phosphorus incorporated on the aluminum sublattice at the Σ5 (310) symmetric tilt grain boundary about [001] in CsCl-type NiAl (solute coverage 1.29 atoms/nm²) was studied in RPBE (remark: not checked against measurements), where its segregation energy from the same sort of site in bulk NiAl (negative if bound) at the most stable site equals -0.77 eV.